Simulation summary

[SCAN+rVV10] Sr6TeS4Se [C2/m], P = 0.5 GPa: hole conductivity effective mass (directional harmonic mean) = 0.537 mₑ
[MS2] WMoO6 [R3m] (remark: doubtful): hole conductivity effective mass (directional harmonic mean) = 1.702 mₑ
[r2SCAN] K4Sn4As2SbP [Cm], on the lattice of K4Pb4As2SbP: hole conductivity effective mass (directional harmonic mean) = 0.397 mₑ
[r2SCAN] Sc5Ga3N8 [Cmmm]: hole conductivity effective mass (directional harmonic mean) = 0.347 mₑ, energy difference ΔE with respect to the P2/m ordered configuration = 13.89 meV per atom
[GAM] Cs5AgO2Te [P4/mmm] (remark: doubtful): hole conductivity effective mass (directional harmonic mean) = 1.875 mₑ
[TASK] Sr3Ge2O7 [I4/mmm]: hole conductivity effective mass (directional harmonic mean) = 1.500 mₑ
[PBEsol] CdPb4SSe4 [I4/m], at the lattice parameters of MgPb4SSe4: hole conductivity effective mass (directional harmonic mean) = 0.233 mₑ
[r2SCAN+D3(BJ)] selenium dioxide [Cc]: hole conductivity effective mass (directional harmonic mean) = 2.621 mₑ
[LDA] PbGeBr4 [C2/m] (remark: doubtful): hole conductivity effective mass (directional harmonic mean) = 0.729 mₑ, relative energy vs. the C2 polymorph = -0.520 meV per atom
[r2SCAN] Pb7Se6Te [C2/m] (remark: doubtful): hole conductivity effective mass (directional harmonic mean) = 0.141 mₑ
[PBEsol] scheelite-type LuVO4 [I41/a], +1.5% shear strain between [001] and [100]: hole conductivity effective mass (directional harmonic mean) = 1.998 mₑ, elastic strain energy = 0.473 meV per atom, τ_shear = 0.885 GPa
[PBEsol] Ba3Y4O9 [R3], +1% biaxial strain parallel to (10-10): hole conductivity effective mass (directional harmonic mean) = 1.248 mₑ, elastic strain energy = 1.803 meV per atom, direction-averaged in-plane stress σip (positive for tension) = 1.903 GPa
[LAK] Zn2SeO [P-4m2] (remark: doubtful): hole conductivity effective mass (directional harmonic mean) = 0.723 mₑ
[LDA] selenium trioxide [Cmcm], P = 4 GPa (remark: doubtful: it relaxed to a cell whose proportions differ from the given one's by over 8%): hole conductivity effective mass (directional harmonic mean) = 1.623 mₑ
[PBEsol] parawollastonite-type cadmium metasilicate, under uniaxial strain of +1% in the [010] direction (remark: doubtful): hole conductivity effective mass (directional harmonic mean) = 3.315 mₑ
[LDA] PbSnS2 [Amm2], +1% biaxial strain parallel to (001) (remark: doubtful): hole conductivity effective mass (directional harmonic mean) = 0.158 mₑ
[r2SCAN+rVV10] zirconium molybdate [P-3m1], P = 3 GPa: hole conductivity effective mass (directional harmonic mean) = 2.180 mₑ
[rVV10] C5H5BO4 [P2_1/c], +2.4% biaxial (001) strain at constant perpendicular cell length: hole conductivity effective mass (directional harmonic mean) = 2.555 mₑ, elastic strain energy = 1.275 meV per atom, direction-averaged in-plane stress σip (positive for tension) = 0.812 GPa
[HSE06] rhombohedral indium oxide, under uniaxial strain of -4.5% in the [1-100] direction (remark: doubtful): hole conductivity effective mass (directional harmonic mean) = 1.327 mₑ
[EV93] HgIn4P4Se [R3m], on the lattice of HgIn4P4S: hole conductivity effective mass (directional harmonic mean) = 0.234 mₑ
[r2SCAN] Tl2Al2SeS3 [C2/m]: hole conductivity effective mass (directional harmonic mean) = 1.130 mₑ
[vdW-DF3-opt2] Rb2PbBr2I2 [I4/mmm]: hole conductivity effective mass (directional harmonic mean) = 0.305 mₑ, polycrystalline shear modulus in the Voigt-Reuss-Hill approximation = 5.40 GPa, Young's modulus E in the Hill approximation = 14.52 GPa, elastic stiffness coefficient c11 = 40.47 GPa, elastic stiffness coefficient c12 = 4.29 GPa
[rVV10] C7H8N4Te [P21], -3% biaxial strain in the (010) plane, other dimensions held (remark: doubtful: the cell isn't fully relaxed): hole conductivity effective mass (directional harmonic mean) = 3.471 mₑ, elastic strain energy = 2.231 meV per atom, direction-averaged in-plane stress σip (positive for tension) = -1.333 GPa
[TASK] MgHg3S4 [P-43m]: hole conductivity effective mass (directional harmonic mean) = 0.414 mₑ
[MVS] Hg4Se3S [P-1]: hole conductivity effective mass (directional harmonic mean) = 0.719 mₑ, median optical transition energy = 5.108 eV
[r2SCAN] InAl4P2As3 [Imm2], at the lattice parameters of InGa4P2As3: hole conductivity effective mass (directional harmonic mean) = 0.386 mₑ
[PBEsol] magnesium metagermanate [R3], -3.6% biaxial (0001) strain at constant perpendicular cell length (remark: doubtful): hole conductivity effective mass (directional harmonic mean) = 2.089 mₑ
[N12] Mg2LaTaO6 [R-3], +2% uniaxial strain along [11-20] (remark: doubtful): hole conductivity effective mass (directional harmonic mean) = 2.915 mₑ
[rev-vdW-DF2] AsFCl2 [Cm], at 1 GPa: hole conductivity effective mass (directional harmonic mean) = 1.496 mₑ
[PBEsol] BeZn3Se4 [P-43m], under uniaxial strain of +1.5% in the [001] direction: hole conductivity effective mass (directional harmonic mean) = 0.316 mₑ, elastic strain energy = 0.931 meV per atom, stress along the uniaxial loading direction (positive for tension) = 0.925 GPa
[PBEsol+D3(BJ)] C14H10 [P21], at 1 GPa: hole conductivity effective mass (directional harmonic mean) = 2.022 mₑ
[r2SCAN+D3(BJ)] magnesium zirconate [P4mm] (remark: doubtful): hole conductivity effective mass (directional harmonic mean) = 1.525 mₑ